Computed values

compound, symmetry, theory, theoretical Eg (with SOC) [eV], mass density [g/cm^3], formation energy ΔEcp relative to the most competing phases [meV per atom]
monoclinic Ga32O47Se, C2, B3LYP, 3.33, 6.27, 110